First-principles data

1. Ag₂Se₃Si(100) surface [Cmc2₁, No. 36], 12.0 Å film: HSE06 computed minimum direct band gap 2.187 eV
2. CrNbNi₁₄ [P4/mmm, No. 123]: r2SCAN DOS within ~0.4 eV of EF 1.100 states/eV per atom, spin polarization near the Fermi level -41.19 %, max. atomic spin moment ms 2.466 μB
3. Mg3RuPd2In3 [P-62m]: rSCAN DOS within ~0.4 eV of EF 0.396 states/eV per atom
4. Ga₄SiSr₂Zn₃ [P4̄m2, No. 115], neutral vacancy on the gallium sublattice (site 3 of 3), 30-atom cell, from the pure elements: PET-MAD-S 1.6 (machine-learned potential) defect formation energy 1.01 eV
5. 211 MAX phase AlCNb₂, magnesium replacing aluminum, 25% Mg: WC DOS within ~0.4 eV of EF 0.441 states/eV per atom
6. MgNiSi [Pnma], (010) surface, 4.0 Å film: PBEsol DOS within ~0.2 eV of EF 0.527 states/eV per atom
7. LaBiO3 [P21/c], neutral La vacancy, 40-atom cell, from the pure elements: MACE-MPA-0+D3(BJ) (machine-learned potential) defect formation energy 8.26 eV
8. BaIr [R-3m], (11-20) surface, 6.5 Å film: r2SCAN E_surf 0.70 J/m^2
9. Y2Cu8Al3Ga [P-4m2]: SevenNet-l3i5 (machine-learned potential) formation energy from the elements -0.34 eV atom⁻¹
10. Y3RhGa3Sn2 [P-62m]: r2SCAN formation energy from the elements -0.80 eV atom⁻¹
11. ordered Ge₀.₂Si₀.₈O₂ [F222, No. 22], neutral vacancy on the oxygen sublattice (site 1 of 3), 30-atom cell: GW (G0W0 from r2SCAN) computed maximum gap around the Fermi energy 7.852 eV, computed ε(lowest unoccupied) − ε(highest occupied) 7.852 eV
12. MoSSe, phosphorus replacing sulfur in a sheet, 1 in 12: r2SCAN+D3(BJ)-ATM (remark: doubtful) electron affinity χ 5.70 eV
13. Ca₂InPd₄Sb₃ [P4̄m2, No. 115], neutral vacancy on the antimony sublattice (4-fold site), 30-atom cell, from the pure elements: HSE06 (remark: doubtful: it includes the strain energy of another functional's geometry) defect formation energy 1.93 eV
14. Cu₂HgS₄Si [Pmn2₁, No. 31], thallium replacing mercury, 1 in 4: GAM total magnetic moment per cell 0.926 μB, max. atomic spin moment ms 0.168 μB
15. Cd₂Th [P6/mmm, No. 191]: rev-vdW-DF2 (remark: doubtful) DOS within ~0.2 eV of EF 0.866 states/eV per atom, mean Fermi speed 4.293 10⁵ m/s
16. Cs₃O₄Pt [I4/mmm, No. 139], fluorine replacing oxygen, 1 in 16: PBEsol substitution energy E_sub -2.45 eV